First-principles data

[MACE-MPA-0 (machine-learned potential)] FeMoPBi (space group #156): VRH shear modulus G = 43.97 GPa, polycrystalline Young's modulus (Hill) = 116.1 GPa, C11 = 186.1 GPa, C12 = 81.21 GPa, C13 = 66.72 GPa, C33 = 168.8 GPa
[DFT-r2SCAN] zinc-blende GeC (space group F-43m): VRH shear modulus G = 162.0 GPa, polycrystalline Young's modulus (Hill) = 378.3 GPa, energy relative to the P3m1 phase = -1.42 meV atom⁻¹, Poisson's ratio ν_H in the Hill approximation = 0.167, H_V (empirical estimate) = 24.47 GPa
[PET-OMat-S (machine-learned potential)] CoAg2Cu (space group R3m): VRH shear modulus G = 36.21 GPa, polycrystalline Young's modulus (Hill) = 98.43 GPa, C11 = 188.1 GPa, C12 = 99.43 GPa, C13 = 74.28 GPa, C33 = 179.6 GPa
[DFT-PBEsol] rock-salt zinc(II) oxide: VRH shear modulus G = 69.63 GPa, polycrystalline Young's modulus (Hill) = 186.0 GPa, Poisson's ratio ν_H in the Hill approximation = 0.335, isotropic aggregate V_P = 6.373 km/s, transverse wave speed c_T in a polycrystalline solid = 3.171 km/s, θ_D from elastic constants = 495.8 K; vs experiment: ZnO (P63mc): Young's modulus 120 GPa (303 K), longitudinal speed of sound 6.37 km/s (303 K), transverse speed of sound 2945 m/s (single crystal, thickness shear mode); ZnO (wurtzite, P63mc): shear modulus 46 GPa (single crystal, average computed from measured stiffnesses), Debye temperature 416 K (extrapolated to 0 K); ZnO (zincite, P63mc): Poisson's ratio 0.357